1. Ni(acac)2 adsorbed on Al-terminated Ni2Al3(10-11), acac: acetylacetonate: rev-vdW-DF2 (remark: this method missed its lab check on binding energies) ΔG of adsorption at 200 °C and a pressure of 10 Pa, harmonic adsorbate model -4.06 eV, ΔG of adsorption at 300 °C and a pressure of 10 Pa, harmonic adsorbate model -3.75 eV, ΔG of adsorption at 400 °C and a pressure of 10 Pa, harmonic adsorbate model -3.44 eV
2. Al(CH3CH(CH2)CH3)2Cl adsorbed on Al/Ru-terminated RuAl(110): r2SCAN+rVV10//rev-vdW-DF2 (remark: the same calculation in rev-vdW-DF2 missed its lab check on binding energies; the slab's lower magnetic state isn't used) ΔG of adsorption at 200 °C and a pressure of 10 Pa, harmonic adsorbate model -1.46 eV, ΔG of adsorption at 300 °C and a pressure of 10 Pa, harmonic adsorbate model -1.14 eV, ΔG of adsorption at 400 °C and a pressure of 10 Pa, harmonic adsorbate model -0.82 eV
3. Al(CH3)F2 adsorbed on Al-terminated NiAl(100): RPBE//rev-vdW-DF2 (remark: the same calculation in rev-vdW-DF2 missed its lab check on binding energies) ΔG of adsorption at 200 °C and a pressure of 10 Pa, harmonic adsorbate model -0.53 eV, ΔG of adsorption at 300 °C and a pressure of 10 Pa, harmonic adsorbate model -0.27 eV, ΔG of adsorption at 400 °C and a pressure of 10 Pa, harmonic adsorbate model -0.01 eV